Simulation summary

Within GGA-PBEsol, BiLu₂SbO₆ [R3, No. 146] (+0.5% biaxial strain parallel to (0001)) is found to have a volume of 15.5 Å³ per atom.

Within r²SCAN, HfTi₂C₃ [Immm, No. 71] is found to have a density of 7.829 g/cm³, a mean distance to the nearest neighbour of 2.191 Å, a lattice constant a of 3.140 Å, a lattice constant b of 4.453 Å, a lattice constant c of 9.411 Å and a mean distance from the Hf site to its 6 nearest neighbours of 2.250 Å.